α-aluminum oxide, Ge–Si complex (Ge$_{\mathrm{Al}}$–Si$_{\mathrm{Al}}$), charge -2, atom: O with 1 Si at 1.63 Å and 2 Al at 1.84 to 1.86 Å, 1.6 Å from the defect
functional: r²SCAN ΔSCF
remark: such values missed their lab check
core-level O 1s binding-energy shift (relative to the perfect crystal): -0.18 eV
initial-state part of the O 1s shift (relative to the perfect crystal): -0.17 eV
final-state (screening) part of the O 1s shift (relative to the perfect crystal): -0.01 eV

IGZO (#10), Al–O complex (Al$_{\mathrm{Ga}}$–O$_{\mathrm{i}}$), Ga and Zn ordered in rows, charge +1, spin 1/2, about Cs symmetry, nucleus: In with 6 O at 2.13 to 2.36 Å, 2.36 Å from the atom with the most spin
functional: PBEsol on HSE06 geometries
quadrupole coupling eQVzz/h of ¹¹⁵In: 197 MHz
net spin on the atom (in its Voronoi cell): -0.001 electrons

amorphous ternary oxide containing indium and gallium in a mole ratio of 1 to 1, 108 O atoms, quenched structure 1, no defects
functional: r²SCAN
remark: not checked against measurements; a learned potential made the glass
standard deviation over atoms of the initial-state O 1s shift: 0.37 eV
lowest initial-state O 1s binding-energy shift (relative to their mean): -0.69 eV
highest initial-state O 1s binding-energy shift (relative to their mean): 0.97 eV

amorphous In-Ga-Zn oxide (In:Ga:Zn = 10:1:1), O atom (bonded to 3 In and 1 Zn; 2.78 Å from the defect) at an O vacancy (charge 0; the missing O was bonded to 2 In and 1 Ga; nearest metals In at 1.7 Å, In at 1.8 Å, Ga at 2.2 Å, In at 3.6 Å and Zn at 3.8 Å)
functional: HSE06 on r²SCAN geometries
remark: such values missed their lab check; a learned potential made the glass; it may ionize in a larger cell
quadrupole coupling C_Q of ¹⁷O: 1.81 MHz

Si(001)/Si$_{4}$O$_{5}$N$_{2}$ interface, Si dangling bond (backed by three Si, a centre of the Pb family) with added S near the interface, at a depth of 0.9 Å in the Si from interface 1
functional: r²SCAN
remark: one site in one model; a lower structure may be missing; the passivant also bonds to other atoms; a nearby site is lower; a lower state of another sort isn't counted; includes a wider rearrangement of the stack; the same calculation in HSE06 missed its lab check
transition level above valence band of Si (+1/-1): 0.70 eV

thermal ALD of Ni2Si on Ni-terminated δ-Ni2Si(100) (axes b < a < c) from Ni(iPr-dad)2, then Si2Cl6, then H2, doses: 10 Pa for 2 s then 100 Pa for 10 s then 100 Pa for 10 s, with 5 s purges, iPr-dad: 1,4-diisopropyl-1,4-diazabutadiene
functional: a mean-field microkinetic model on RPBE//rev-vdW-DF2 (worse than guessing on published processes)
remark: this model missed its lab check; growth from the precursor alone may be false; the model has no sink for the precursor's carbon, so any that stays limits growth; some by-products' volatility is assumed; no growth of Ni2Si; that may be false, as this functional puts deposition too far uphill
net Ni growth per cycle (100 °C): 0.00 atoms/nm²
net Si growth per cycle (100 °C): 0.00 atoms/nm²
net Ni growth per cycle (200 °C): 0.00 atoms/nm²
net Si growth per cycle (200 °C): 0.00 atoms/nm²
net Ni growth per cycle (300 °C): 0.00 atoms/nm²
net Si growth per cycle (300 °C): 0.00 atoms/nm²

bare Mo(110) surface, ordered monolayer of the carboxylic acid C13H26O2 (R-COOH → RCOO* + ½ H2, R = dodecyl), surface density 3.58 molecules per nm², 1 in each cell
functional: BEEF-vdW on rev-vdW-DF2 geometries
remark: not checked against measurements; a carboxylate has bent over, and binds through its carbon too
reaction energy per molecule (from the uncoated surface and the gas, negative if favourable): -2.58 eV

Al adatom on the Al-terminated (112) surface of I4/mmm Al$_{4}$Ca, most stable termination, unreconstructed
functional: RPBE
remark: not checked against measurements
effective formation energy (against the bulk, stoichiometric crystal at 300 °C): 0.41 eV

interstitial H at the metastable form of the coincidence interface of C54 TiSi2(001) with N-terminated wurtzite AlN(000-1), most stable interstitial site, one solute atom per 0.79 nm², matched at 4:9 surface cells, rotated by 0.1°, AlN strained by 2.5% and 1.9%, with a the shortest axis and c the longest
functional: r²SCAN
remark: not checked against measurements; an idealized interface, with no sites tried inside the AlN; the clean interface may be only metastable
segregation energy from an interstitial site in bulk TiSi2 (negative if bound): -0.91 eV

reaction Me-amd* → CH3NC(CH2)NCH3* + H* on IrSi(011), Me-amd: N,N'-dimethylacetamidinate
functional: non-spin-polarized r²SCAN+rVV10//rev-vdW-DF2 in VASP
remark: the same calculation in rev-vdW-DF2 missed its lab check; these minima needn't be the lowest
forward barrier from the local minimum just before the transition state: 0.541 eV
reverse barrier from the local minimum just after the transition state: 0.528 eV

gas-phase dissociation RuCp(SiH3)(CO)2 → RuCp(CO)2 + SiH3
functional: ωB97M-V//ωB97X-D3(BJ)
remark: not checked against measurements
bond dissociation energy at 0 K: 3.15 eV

loss of CO from Mo(C$_{2}$H$_{4}$)(CO)$_{4}$ to give Mo(C$_{2}$H$_{4}$)(CO)$_{3}$ in the gas phase
functional: B2GP-PLYP-D3(BJ)//ωB97X-D3(BJ)
remark: not checked against measurements
bond dissociation energy at 0 K: 1.69 eV

YRh3Si2 (Imma), r2SCAN structure, axes c < a < b
functional: r²SCAN
ballistic conductance per area (across the (001) plane): 0.142 ×10¹⁵ S/m²
ballistic conductance per area (across the (100) plane): 0.284 ×10¹⁵ S/m²
ballistic conductance per area (across the (010) plane): 0.142 ×10¹⁵ S/m²
ballistic conductance per area (across the (110) plane): 0.247 ×10¹⁵ S/m²
ballistic conductance per area (across the (101) plane): 0.212 ×10¹⁵ S/m²
ballistic conductance per area (across the (011) plane): 0.145 ×10¹⁵ S/m²

HfO$_{2}$:(In,Ta) in the polar Pca2₁ phase, on 12.5% and 12.5% of cation sites respectively, stress-free, single Hf$_{24}$In$_{4}$Ta$_{4}$O$_{64}$ special quasirandom structure, collective polarization reversal through the nonpolar tetragonal intermediate
functional: HSE06 on r²SCAN+rVV10 geometries
remark: not checked against measurements; the tetragonal structure is no minimum here, so the path may pass by others
switching barrier: 70.1 meV per formula unit

α-cristobalite SiO2(101) with 4.9 single silanols per nm², reaction O-InMe2* + H → O-InMe(CH2)* + H2 (hydrogen abstraction by a radical; following O-H* + InMe3 → O-InMe2* + CH4; the grafted In is bonded to one O and one OH of the surface), 1.63 nm² cell
functional: RPBE//r²SCAN+rVV10
remark: not checked against measurements
activation barrier (from the adsorbed state): 0.26 eV
transition-state energy (relative to the separated reactants): 0.30 eV
reverse barrier (from the adsorbed products): 0.36 eV
overall barrier (largest rise from any state to a later one, desorption included): 0.30 eV

AlHMe2 adsorbed on amorphous HfO2 with 6.7 OH per nm², molecular adsorption, coverage 0.84 nm⁻²
functional: r²SCAN+rVV10
remark: one small patch, and a learned potential made the glass
deformation energy of the surface: 0.49 eV
deformation energy of the adsorbate: 0.54 eV
interaction energy of the deformed adsorbate and surface: -3.20 eV
nonlocal dispersion term of the adsorption energy: -0.36 eV